{"compound": "Sr2Ir3PtSb4", "space_group": "P-4m2", "system": "Mössbauer hyperfine parameters of 193Ir", "method": "r2SCAN", "average isomer shift relative to Ir metal [mm/s]": -0.31}
{"compound": "MgIr2", "space_group": "P63/mmc", "system": "Mössbauer hyperfine parameters of 193Ir", "method": "r2SCAN", "average isomer shift relative to Ir metal [mm/s]": 1.00}
{"compound": "Sc2NiIr5B2", "space_group": "P4/mbm", "system": "Mössbauer hyperfine parameters of 193Ir", "method": "r2SCAN", "average isomer shift relative to Ir metal [mm/s]": 0.10}
{"compound": "MnRh2Ir8", "space_group": "C2/m", "system": "Mössbauer hyperfine parameters of 193Ir", "method": "r2SCAN", "average isomer shift relative to Ir metal [mm/s]": 0.32}
{"compound": "Y2RhIr3Ga4", "space_group": "P-4m2", "system": "193Ir Mössbauer spectrum", "method": "r2SCAN", "average isomer shift relative to Ir metal [mm/s]": 0.76}
{"compound": "PuIr6Si4", "space_group": "P-6m2", "system": "Mössbauer hyperfine parameters of 193Ir", "method": "r2SCAN", "average isomer shift relative to Ir metal [mm/s]": -0.52}
{"compound": "FeIr8", "space_group": "I4/mmm", "system": "Mössbauer hyperfine parameters of 193Ir", "method": "r2SCAN", "average isomer shift relative to Ir metal [mm/s]": 0.17}
{"compound": "BaIr2Si9", "space_group": "C2/c", "system": "193Ir Mössbauer spectrum", "method": "r2SCAN", "average isomer shift relative to Ir metal [mm/s]": 0.25}
{"compound": "LaIr3Ga4", "space_group": "P4/mmm", "system": "Mössbauer hyperfine parameters of 193Ir", "method": "r2SCAN", "average isomer shift relative to Ir metal [mm/s]": 1.17}
{"compound": "Sc4NiIr3", "space_group": "I4/mmm", "system": "Mössbauer hyperfine parameters of 193Ir", "method": "r2SCAN", "average isomer shift relative to Ir metal [mm/s]": 1.50}
{"compound": "ZrNbIr6", "space_group": "P4/mmm", "system": "Mössbauer hyperfine parameters of 193Ir", "method": "r2SCAN", "average isomer shift relative to Ir metal [mm/s]": 0.60}
{"compound": "Ra4CmIr3O12", "space_group": "C2/m", "system": "Mössbauer hyperfine parameters of 193Ir", "method": "r2SCAN", "average isomer shift relative to Ir metal [mm/s]": -0.65}